First-principles data

- SiC adsorbed on Ru(0001): RPBE//rev-vdW-DF2 (remark: the same calculation in rev-vdW-DF2 missed its lab check) energy of formation from CH4(g), SiH4(g) and H2(g) 0.84 eV
- freestanding HfO2 membrane with (010) faces and 6 cation layers, derived from the antipolar orthorhombic Pbca polymorph, indexed using lattice parameters 10.0, 5.2 and 5.0 Å, applied biaxial strain of -1.5%, nothing adsorbed: r2SCAN+rVV10 (remark: not checked against measurements; the k-mesh can miss a band edge) average ionization potential of the two surfaces 7.73 eV, electron affinity referenced to the mean vacuum level of the two surfaces 3.65 eV, computed bandgap (counting any surface states) 4.09 eV
- gaseous BMe3(PH3), name: trimethyl(phosphine)boron: PBE0-D3(BJ)//ωB97X-D3(BJ) (remark: not checked against measurements) vertical ionization energy 9.61 eV, adiabatic IP 8.57 eV
- the gas-phase dissociative electron attachment e⁻ + AsHI → AsI + H⁻: ωB97M-V//ωB97X-D3(BJ) (remark: not checked against measurements) 0 K thermochemical limit for the reaction 1.99 eV
- melt-quenched amorphous InGaZnO4 (quench rate 3 K/ps), Zn atom (neighbours O at 1.87, 1.95, 2.02 and 2.13 Å; nearest metal Ga at 2.71 Å), quenched sample no. 2, free of defects: HSE06 ΔSCF on r2SCAN geometries (remark: not checked against measurements; a learned potential made the glass) Zn 2p chemical shift in binding energy, referenced to the average of all Zn sites in the defect-free film 0.39 eV
- SiO2 in a low-density amorphous state, one N2 molecule, at one supercell's bottleneck, ringed by 9 Si and 9 O atoms and centred 2.59 Å from the nearest atom of the empty host, with a closest N–O contact of 2.79 Å: PBE0-D3(BJ) on r2SCAN+rVV10 geometries (remark: not checked against measurements; the glass is a bond-switching model; one of the path's saddles is unconfirmed, so the barrier may be too low) activation energy of permeability (peak of the lowest-barrier path across the glass, gas-phase reference) -0.03 eV, Ea for diffusion (highest transition state on the easiest route through the glass vs. the most stable site) 0.23 eV
- S substituting for Si at the (101) twin boundary in MnP-type NiSi, one solute atom per 1.01 nm²: PBEsol (remark: not checked against measurements) lowest segregation energy, referenced to a substitutional site in bulk NiSi (negative values favour segregation) -0.30 eV
- alpha-alumina, O_i defect, charge +2, spin 1, about C1 symmetry, nucleus: O with 4 Al at 1.88 to 2.02 Å, 3.48 Å from the atom with the most spin: r2SCAN on HSE06 geometries (remark: a lower, rearranged state exists; the ground state is unsure) ¹⁷O nuclear quadrupole coupling e²Qq/h 2.27 MHz, net spin within the atom's Voronoi cell 0.029 electrons
- Si(001)-2×1 with all other surface sites capped by H, band of the antisymmetric Si-H stretch of SiH3 bonded to Ge (4 modes per cell) at the reacting site after the step Si2H6(g) → SiH3* + SiH3* (at the two atoms of one dimer (bare Ge and bare Ge)), lateral cell size 2.4 nm²: PBEsol (remark: the product may have lower forms) ω_harm (intensity-weighted mean) 2150 cm^-1
- reaction AlHBr2(g) + e⁻ → AlBr2⁺(g) + H⁻(g) + e⁻: PBE0-D3(BJ)//ωB97X-D3(BJ) (remark: not checked against measurements) 0 K thermochemical limit for the reaction 10.35 eV
- LaMgAg (P-62m), at the r2SCAN equilibrium geometry: r2SCAN + spin-orbit coupling average Fermi velocity 3.39 ×10⁵ m/s
- pristine Cu(111), surface Cu atom (bonded to H and 9 Cu; level with the adsorbate-free surface's top heavy atom; one of 3 alike) beside reacted HBr (split into Br (on Cu) and H (on Cu)), surface concentration Γ = 1.14 nm⁻²: r2SCAN on r2SCAN+rVV10 geometries (remark: other products may be lower) ground-state Bader charge of Cu 0.08 e, final-state partial charge on Cu from Bader analysis, including the charge of the core hole 0.56 e, initial-state ΔBE(Cu 2p3/2) range across like atoms (max − min) 0.07 eV
- reaction Hf(N(CH3)2)N* → HfN* + N(CH3)2* on Hf/N-terminated HfN(100): r2SCAN+rVV10//rev-vdW-DF2 (remark: the same calculation in rev-vdW-DF2 missed its lab check; the program warned about an electronic state) intrinsic activation energy of the surface step, from the adsorbed reactant 0.97 eV
- pristine Mo(110), Si atom (in ClSi; bonded to Cl, and to 4 Mo of the surface) of reacted SiCl4 (split into ClSi (on Mo) and 3 × Cl (on Mo)), surface concentration Γ = 0.89 nm⁻²: PBEsol ΔSCF on r2SCAN+rVV10 geometries (remark: not checked against measurements; other products may be lower) XPS chemical shift of Si 2p3/2 vs. Si bonded to 4 Cl in SiCl4(g) (adsorbate-free surface work function added) -5.92 eV
- hydrolytic Si–O scission aided by H3PO4(aq) in the Si(CH3)(OH)2-OSi(OH)3 cluster representing a low-k SiCOH dielectric, 3 extra explicit H2O, [etchant] = 1 M, direct route, no adduct: ωB97M-V/C-PCM//B3LYP-D4 (remark: this method missed its lab check) Gibbs free energy of the reactant complex relative to the separated reactants at 25 °C 19.8 kJ/mol, relative free energy of the TS (Si-O formation, Si-O cleavage and 2 H transfers, separated reactants = 0, 25 °C) 89.5 kJ/mol, ΔGPC relative to isolated reactants (T = 25 °C) 15.5 kJ/mol
- amorphous In-Ga-Zn-O (In:Ga:Zn = 1:1:2), O atom (neighbours Zn at 1.97 Å (which has 3 O), Zn at 2.03 Å (4 O), In at 2.17 Å (5 O), In at 2.43 Å (4 O); 3.01 Å from the defect) at an O vacancy (charge +1; the missing O was bonded to 1 In and 2 Zn; nearest metals Zn at 1.9 Å, In at 2.0 Å, Zn at 2.4 Å, Zn at 2.8 Å and In at 3.4 Å): r2SCAN (remark: not checked against measurements; a learned potential made the glass; this form is never the stable one in HSE06) isotropic hyperfine interaction constant of the ¹⁷O nucleus -75.0 MHz, principal ¹⁷O hyperfine coupling constant of smallest magnitude -62.0 MHz, intermediate-magnitude principal value of the ¹⁷O hyperfine tensor -63.0 MHz, ¹⁷O hyperfine coupling Azz (largest-magnitude principal value) -99.0 MHz
- 4H-silicon carbide, W_i defect, 4H polytype, charge +1, spin 1/2, about C3v symmetry, nucleus: W with 6 C at 2.19 to 2.31 Å and 6 Si at 2.21 to 2.55 Å, part of the defect and with the most spin: DD-PBE0 on HSE06 geometries net spin within the atom's Voronoi cell 0.508 electrons
- amorphous indium zinc oxide with an atomic In:Zn ratio of 2:1, O vacancy holding one H (charge +1): r2SCAN (remark: not checked against measurements; a learned potential made the glass; without the cell's charged background, about 0.2 eV higher per unit of positive charge; with the core hole its sign may differ; some sites include a lasting rearrangement of the glass) site-averaged initial-state chemical shift of the O 1s binding energy (mean for neighbouring O atoms up to 4 Å from the defect, relative to their own defect-free values, 6 defect sites) 0.07 eV, defect-induced change in the average initial-state 1s binding energy of the same oxygen atoms within 4 Å of the defect (minimum across 6 sites) -0.06 eV, initial-state O 1s BE shift (avg. over O within 4 Å of the defect vs. same atoms without it, max. of 6 sites) 0.12 eV
- reaction cyclo[CH(Si)CHCHCHCH]* → (Cp)* + Si* on Si-terminated tetragonal MoSi2(112): rev-vdW-DF2 Si-C bond length in the transition state (breaking bond) 2.36 angstrom, absolute value of the transition-state imaginary frequency, frozen slab 84 cm^-1, Bader charge on the adsorbate in the transition state (net) -0.51 e, E_ZPE(TS) − E_ZPE(IS) -0.04 eV
- O vacancy in the vicinity of the a-InGaZnO4/a-HfO2 interface, at a depth of 6.5 Å in amorphous InGaZnO4 from interface 2, with 1 Ga, 1 In and 1 Zn nearest neighbors: TASK (remark: one site in one model; a metastable level in HSE06; the glass itself may hold the carrier; a nearby site is lower; a lower state of another sort isn't counted; a lower structure may be missing; the same calculation in HSE06 missed its lab check) +2/+1 CTL referenced to the VBM of amorphous InGaZnO4 1.55 eV
- polar orthorhombic (Pca21) HfO2 with In on 6.25% of the cation sites and Ta on 6.25% of the cation sites, stress-free, one quasi-random Hf28In2Ta2O64 cell: PBEsol (remark: not checked against measurements) a-axis lattice parameter 5.231 angstrom, lattice parameter b 5.014 angstrom, cell parameter c 5.045 angstrom
- TiF on Al-terminated γ-TiAl(110): optB88-vdW//rev-vdW-DF2 (remark: the same calculation in rev-vdW-DF2 missed its lab check) formation energy E_f with respect to solid titanium and gaseous HF and H2 -1.74 eV
- M-phase (P21/c) Hf0.5Zr0.5O2 (001) film with 6 layers of metal ions and vacuum on both sides, alternating Hf and Zr planes, 2 HCl adsorbed per 27 Å² cell on each surface: r2SCAN+rVV10 (remark: not checked against measurements; sensitive to the arrangement of H) mean d(M–O_4c) on the higher-E_vac face 2.22 angstrom, mean Bader charge qB of oxygen with 4 cation neighbours at the face where the vacuum level is higher -1.36 e, mean bond distance of OH bridging 2 cations on the side with the higher vacuum level 2.07 angstrom, mean Bader charge on OH coordinated to 2 cations on the higher-vacuum-level side -0.65 e
- gaseous PH2(NHMe), name: (methylamino)phosphine: binary-encounter-Bethe (BEB) theory on Hartree-Fock orbitals with an ωB97M-V threshold (remark: not checked against measurements) peak electron-impact TICS 9.41 Å², incident electron energy at maximum ionization cross section 70 eV
- gas-phase reaction HfF4 + H2O → HfF3(OH) + HF: r2SCAN-D4//PBE0-D3(BJ) (remark: not checked against measurements) heat of reaction at 298 K (ΔH, negative if exothermic) 43.8 kJ/mol
- pristine Ir(111), F atom (bonded to Ir of the surface) of the adsorbed product of the step MoF6 → MoF5* + F*, surface concentration Γ = 0.98 nm⁻²: RPBE ΔSCF on r2SCAN+rVV10 geometries (remark: its lab check passed, but had no case like this; the product may have lower forms) F 1s core-electron binding energy (CEBE) from EF on a scale anchored to one measured line 681.83 eV
- hydroxylated m-ZrO2(-111) surface (4.5 bridging OH/nm²), reaction C5H7O2* + H2O → Hacac + OH* at a full inhibitor layer of acetylacetone (enol) (bound by Hacac + OH* → C5H7O2* + H2O; 3.0 per nm²), in-plane cell area 1.33 nm², pressure of the gas 10 Pa: transition-state theory on r2SCAN+rVV10 (remark: this method missed its lab check on layers' densities and losses; an upper limit) Arrhenius activation energy of the reaction from the adsorbed state at 250 °C 1.52 eV, log10 of the prefactor of the reaction from the adsorbed state in s⁻¹ at 250 °C 12.4, log10 of the rate constant from the adsorbed state in s⁻¹ at 250 °C -2.2, decadic logarithm of the reaction probability per incident molecule at 250 °C -11.5
- gaseous CuCl(OH2), name: aquachlorocopper: binary-encounter-Bethe (BEB) theory on Hartree-Fock orbitals with an ωB97M-V threshold (remark: not checked against measurements; its ionization threshold is unsure; Hartree-Fock's electronic state may differ from DFT's) total electron-impact ionization cross section at 10 eV 0.239 Å², total electron-impact ionization cross section at 12 eV 0.918 Å², total electron-impact ionization cross section at 15 eV 1.97 Å², total electron-impact ionization cross section at 20 eV 3.59 Å², total electron-impact ionization cross section at 30 eV 5.97 Å², total electron-impact ionization cross section at 50 eV 8.22 Å²
- Ni2NbSn (Fm-3m), at the r2SCAN equilibrium geometry: PBEsol (remark: the lattice has imaginary phonons at 295 K in one or more functionals) ρ₀λ product (constant mean free path approximation) 11.1 ×10⁻¹⁶ Ω m²
- RuAl (Pm-3m), (5 5 -1) surface, unreconstructed, vicinal to (110), second lowest-energy edge termination in PBEsol at midway chemical potentials, whose least coordinated atom is Ru with 7 neighbours, with 0.5 fewer Al atoms per period than the crystal and its terraces would have: RPBE on rescaled PBEsol geometries (remark: not checked against measurements) work function φ 4.58 eV
- polar dissociation of an isolated AlCl(SH) molecule to AlCl⁺ and SH⁻ by electron impact: CCSD(T)//ωB97X-D3(BJ) (remark: not checked against measurements) 0 K thermochemical limit for the reaction 8.97 eV
- an isolated pair of neutral Li and Bi atoms, lowest electronic state found, relative to the separate atoms: scalar-relativistic r2SCAN (remark: not checked against measurements; lacks spin-orbit coupling, which matters here) pair potential V(r) at r = 2.2 Å -0.768 eV, pair potential V(r) at r = 2.4 Å -1.265 eV